compound  space group  system  theory  result
Ga2Au2SeS3  Cm  -  r²SCAN+D3(BJ)  ΔEf -0.47 eV/atom
AgPt5  Cmmm  -  DFT (r2SCAN)  ΔEf 0.01 eV/atom
Cu3Ti-type SnCu3  -  -  optB86b-vdW  average DOS within approximately ±0.2 eV of the Fermi level 0.263 states/eV per atom
TaFeF6  Fm-3m  +2% [001] uniaxial strain  DFT-PBEsol  average DOS within approximately ±0.2 eV of the Fermi level 0.603 states/eV per atom; electron spin polarization in an energy window around EF -100 %; highest spin moment of any atom 3.267 μ_B; E_strain 2.342 meV atom⁻¹; σ (uniaxial, tension positive) 2.168 GPa
YK3I6  R-3  -  DFT-PBEsol  ΔEf -1.62 eV/atom
Ca2Pd3As  R-3m  -  r²SCAN+rVV10  average DOS within approximately ±0.2 eV of the Fermi level 0.423 states/eV per atom
Ge2Si3C2  R3m  pressure: 4 GPa  hybrid DFT (HSE06)  computed energy band gap 0.00 eV
InPt2Zn  Pmm2  +0.5% isotropic strain within the (010) plane  DFT-PBEsol  average DOS within approximately ±0.2 eV of the Fermi level 0.271 states/eV per atom; average electron speed at the Fermi level 10.40 10⁵ m/s; E_strain 0.648 meV atom⁻¹; ⟨σ∥⟩ (tension positive) 1.190 GPa
C11b AlCr2  -  -1% [100] uniaxial strain  DFT (LDA)  cell volume per atom 11.8 Å³ per atom
MoFe2ScN  P4/mmm  on the lattice of MoFe2GaN  SevenNet-l3i5 (machine-learned potential)  lowest zone-center optical phonon frequency (negative if imaginary) -195.2 cm-1
TiBaS3  R-3c  lattice fixed to that of BaHfS3  PBEsol+DMFT  maximum long-time d-shell magnetic moment in the paramagnetic phase 0.052 μ_B; largest unscreened (instantaneous) d-shell local moment 1.454 μ_B
Nb2HfS6  P-31m  -  vdW-DF-cx  ΔEf -1.31 eV/atom